{"formula": "aqueous cleavage of the Ge-Ge bond of GeH3-GeH3 (a cluster model of germanium) by water (helped by NH3)", "case": "adduct-free direct pathway, 1 M etchant, 3 added explicit waters", "xc": "LC-ωPBE-D3(BJ)/SMD//B3LYP-D4", "remark": "this method missed its lab check", "Gibbs free energy of the reactant complex relative to the separated reactants at 25 °C [kJ mol⁻¹]": 24.2, "first-step activation free energy measured from the separated reactants (Ge–O formation with Ge–Ge scission and H transfer, 25 °C) [kJ mol⁻¹]": 134.9, "ΔG(separated reactants → intermediate) at 25 °C, with the bond cleaved and a new substituent on the central atom [kJ mol⁻¹]": 125.1, "relative free energy of the second transition structure (H transfer) at 25 °C, with the sum of the isolated reactants set to zero [kJ mol⁻¹]": 140.5, "Gibbs free energy change from the separated reactants to the product complex at 25 °C [kJ mol⁻¹]": 40.6}
{"formula": "aqueous cleavage of the Si-Si bond of Si(OH)3-Si(OH)3 (a cluster model of silicon) by water", "case": "+3 explicit H2O, pure H2O, associative", "xc": "PBE0-D3(BJ)/SMD//B3LYP-D4", "remark": "this method missed its lab check", "Gibbs free energy of the reactant complex relative to the separated reactants at 25 °C [kJ mol⁻¹]": 4.6, "ΔG(INT1, adduct) at 25 °C relative to separated reactants [kJ mol⁻¹]": 80.6, "Gibbs free energy of TS2 (Si–Si bond cleavage) relative to the separated reactants at 25 °C [kJ mol⁻¹]": 108.7, "Gibbs free energy of the second intermediate (bond cleaved, new group on the central atom) relative to the separated reactants at 25 °C [kJ mol⁻¹]": 67.1, "Gibbs free energy of TS3 (3 H transfers) relative to the separated reactants at 25 °C [kJ mol⁻¹]": 85.2, "Gibbs free energy change from the separated reactants to the product complex at 25 °C [kJ mol⁻¹]": -114.6}
{"formula": "H3PO4-mediated Si–O bond cleavage of Si(OH)3-OH in water", "case": "2 additional explicit water molecules, 1 M etchant, associative mechanism", "xc": "DLPNO-CCSD(T)/CBS//B3LYP-D4 plus ωB97M-V/SMD solvation", "remark": "this method missed its lab check", "Gibbs free energy of the reactant complex relative to the separated reactants at 25 °C [kJ mol⁻¹]": 17.9, "Gibbs free energy of the first transition state (Si-O bond formation) relative to the separated reactants at 25 °C [kJ mol⁻¹]": 49.6, "ΔG(INT1, adduct) at 25 °C relative to separated reactants [kJ mol⁻¹]": 47.2, "relative free energy of the second transition structure (H transfer) at 25 °C, with the sum of the isolated reactants set to zero [kJ mol⁻¹]": 61.4, "G(INT2, adduct) − G(separated reactants) at 25 °C [kJ mol⁻¹]": 42.6, "ΔG(separated reactants → Si-O cleavage TS3) at 25 °C [kJ mol⁻¹]": 44.4}
{"formula": "aqueous cleavage of the Si-N bond of SiCl(OH)2-NHSiH3 (a cluster model of nitride with leftover Cl) by two HF", "case": "1 M pre-complexed etchant, +3 explicit H2O, associative route", "xc": "DLPNO-CCSD(T)/CBS//B3LYP-D4 plus ωB97M-V/SMD solvation", "remark": "this method missed its lab check", "Gibbs free energy of the reactant complex relative to the separated reactants at 25 °C [kJ mol⁻¹]": 32.3, "first transition-state Gibbs energy referenced to infinitely separated reactants (silicon–fluorine bond formation and 2 hydrogen transfers, 25 °C) [kJ mol⁻¹]": 58.7, "ΔG(INT1, adduct) at 25 °C relative to separated reactants [kJ mol⁻¹]": 17.3, "relative free energy of the second transition structure (H transfer) at 25 °C, with the sum of the isolated reactants set to zero [kJ mol⁻¹]": 19.0, "G(INT2, adduct) − G(separated reactants) at 25 °C [kJ mol⁻¹]": -17.8, "ΔG(separated reactants → Si-N cleavage TS3) at 25 °C [kJ mol⁻¹]": 4.4}
{"formula": "Ge-Ge bond oxidation of Ge(OH)3-GeH3 (germanium cluster model) by H2O2 with NH3 in aqueous solution", "case": "extra explicit H2O: 3, etchant: 1 M and preassociated, oxidation: multistep", "xc": "PBE0-D3(BJ)/SMD//B3LYP-D4", "remark": "this method missed its lab check", "Gibbs free energy of the reactant complex relative to the separated reactants at 25 °C [kJ mol⁻¹]": 19.0, "ΔG_TS1 referenced to the separate reactants (Ge–O bond making and H transfer, T = 25 °C) [kJ mol⁻¹]": 41.8, "Gibbs energy of the addition intermediate at 25 °C measured from the isolated reactants [kJ mol⁻¹]": 38.4, "Gibbs free energy of TS2 (Ge–O bond formation, Ge–Ge and O–O bond cleavage, 2 H transfers) relative to the separated reactants at 25 °C [kJ mol⁻¹]": 87.4, "Gibbs free energy change from the separated reactants to the product complex at 25 °C [kJ mol⁻¹]": -328.1}
{"formula": "Zr–O bond cleavage in the zirconium silicate cluster model Zr(OSiH3)2(OH)–OSiH3 by aqueous H2O2 with the reagent's O–O bond left intact", "case": "3 additional explicit H₂O, etchant at 1 mol L⁻¹, path starting with binding of the new group at the metal center", "xc": "PBE0-D3(BJ)/SMD//B3LYP-D4", "remark": "this method missed its lab check; includes the metal's uptake of water; the metal may hold too few waters; forms with a further bridge, which can be much lower, were left out", "Gibbs free energy of the reactant complex relative to the separated reactants at 25 °C [kJ mol⁻¹]": -14.5, "Gibbs free energy of the first transition state (Zr-O bond formation) relative to the separated reactants at 25 °C [kJ mol⁻¹]": 9.0, "free energy of intermediate 1 (bond not yet cleaved, new ligand other than water bound to the metal) at 25 °C with respect to the separated reactants [kJ mol⁻¹]": -9.5, "G(TS2, 2 H transfers) − G(separated reactants) at 25 °C [kJ mol⁻¹]": 7.6, "relative free energy of the bond-intact second intermediate bearing a new non-aqua ligand on the metal (25 °C, sum of isolated reactants set to zero) [kJ mol⁻¹]": -8.5, "Gibbs free energy of TS3 (2 H transfers) relative to the separated reactants at 25 °C [kJ mol⁻¹]": -2.1}
{"formula": "Si–H bond-breaking reaction of silicon with HF in aqueous media (cluster model: SiH(SiH3)F–H)", "case": "3 additional explicit water molecules, 1 M etchant, associative mechanism", "xc": "ωB97M-V/SMD//B3LYP-D4", "remark": "this method missed its lab check", "Gibbs free energy of the reactant complex relative to the separated reactants at 25 °C [kJ mol⁻¹]": 25.9, "Gibbs energy of the addition intermediate at 25 °C measured from the isolated reactants [kJ mol⁻¹]": 31.4, "Gibbs energy change from the separated reactants to transition state 2 (Si–H bond scission accompanied by hydrogen transfer) at 25 °C [kJ mol⁻¹]": 58.3, "Gibbs free energy change from the separated reactants to the product complex at 25 °C [kJ mol⁻¹]": -67.8}
{"formula": "the aqueous cleavage of the Sn-O bond of Sn(OH)3-OGa(OH)2(H2O) (a cluster model of an oxide of In, Ga, Zn or Sn, such as IGZO or ITO) by HF with H3O⁺", "case": "3 further explicit waters, etchant at 1 mol/L, its parts already together, a path on which the metal first binds the new group", "xc": "LC-ωPBE-D3(BJ)/SMD//B3LYP-D4", "remark": "this method missed its lab check; includes the metal's uptake of water; the metal may hold too few waters; forms with a further bridge, which can be much lower, were left out", "Gibbs free energy of the reactant complex relative to the separated reactants at 25 °C [kJ mol⁻¹]": -100.7, "Gibbs free energy of the first transition state (Sn-F bond formation) relative to the separated reactants at 25 °C [kJ mol⁻¹]": -72.0, "relative free energy of the bond-intact second intermediate bearing a new non-aqua ligand on the metal (25 °C, sum of isolated reactants set to zero) [kJ mol⁻¹]": -76.0}
{"formula": "aqueous cleavage of the Ge-Ge bond of GeH(GeH3)(OH)-GeH3 (a cluster model of germanium) by HF with H3O⁺", "case": "1 M pre-complexed etchant, +3 explicit H2O, associative route", "xc": "r2SCAN-D4/SMD//B3LYP-D4", "remark": "this method missed its lab check", "Gibbs free energy of the reactant complex relative to the separated reactants at 25 °C [kJ mol⁻¹]": 9.8, "ΔG_TS1 referenced to the separate reactants (Ge–F bond making and H transfer, T = 25 °C) [kJ mol⁻¹]": 18.4, "ΔG(INT1, adduct) at 25 °C relative to separated reactants [kJ mol⁻¹]": 12.2, "Gibbs free energy of TS2 (Ge–Ge bond cleavage) relative to the separated reactants at 25 °C [kJ mol⁻¹]": 143.5, "Gibbs free energy of the second intermediate (bond cleaved, new group on the central atom) relative to the separated reactants at 25 °C [kJ mol⁻¹]": 137.1, "Gibbs free energy change from the separated reactants to the product complex at 25 °C [kJ mol⁻¹]": -0.2}
{"formula": "the aqueous cleavage of the W-O bond of WO2(OH)-OWO2OH (a cluster model of WO3) by water", "case": "2 further explicit waters, in pure water, hydrolysis", "xc": "LC-ωPBE-D3(BJ)/SMD//B3LYP-D4", "remark": "this method missed its lab check; includes the metal's uptake of water; the metal may hold too few waters; forms with a further bridge, which can be much lower, were left out", "Gibbs free energy of the reactant complex relative to the separated reactants at 25 °C [kJ mol⁻¹]": -26.9, "Gibbs free energy change from the separated reactants to the product complex at 25 °C [kJ mol⁻¹]": -3.0}
{"formula": "aqueous-phase acidic hydrolysis of the silicon–nitrogen bond by H3O⁺ in silicon nitride modeled as the SiF3-NHSiH3 cluster", "case": "without additional explicit water molecules, etchant 1 mol L⁻¹, associative route", "xc": "r2SCAN-D4/SMD//B3LYP-D4", "remark": "this method missed its lab check; with so few waters the separated reactants lie too high, so the etchant seems too reactive", "Gibbs free energy of the reactant complex relative to the separated reactants at 25 °C [kJ mol⁻¹]": 13.7, "Gibbs free energy of the first transition state (Si-O bond formation) relative to the separated reactants at 25 °C [kJ mol⁻¹]": 22.9, "Gibbs energy of the addition intermediate at 25 °C measured from the isolated reactants [kJ mol⁻¹]": -17.9, "free-energy change from the separated reactants to the second transition state (Si–N bond scission accompanied by hydrogen transfer) at 25 °C [kJ mol⁻¹]": 71.8, "Gibbs free energy change from the separated reactants to the product complex at 25 °C [kJ mol⁻¹]": -81.7}
{"formula": "HF2⁻-mediated Sc–N bond scission in the ScN model cluster ScF2(H2O)-NHSc(OH)2(H2O) in water", "case": "3 additional explicit H₂O, etchant at 1 mol L⁻¹, path starting with binding of the new group at the metal center", "xc": "ωB97M-V/C-PCM//B3LYP-D4", "remark": "this method missed its lab check; includes the metal's uptake of water; the metal may hold too few waters; forms with a further bridge, which can be much lower, were left out", "Gibbs free energy of the reactant complex relative to the separated reactants at 25 °C [kJ mol⁻¹]": -109.4, "Gibbs free energy of the first transition state (Sc-F bond formation) relative to the separated reactants at 25 °C [kJ mol⁻¹]": -87.7, "free energy of intermediate 1 (bond not yet cleaved, new ligand other than water bound to the metal) at 25 °C with respect to the separated reactants [kJ mol⁻¹]": -161.5, "ΔG of TS2 vs. separated reactants (Sc–F formation, 25 °C) [kJ mol⁻¹]": -117.2, "relative free energy of the bond-intact second intermediate bearing a new non-aqua ligand on the metal (25 °C, sum of isolated reactants set to zero) [kJ mol⁻¹]": -171.0, "G(TS3, Sc-N breaking + H transfer) − G(separated reactants) at 25 °C [kJ mol⁻¹]": -121.2}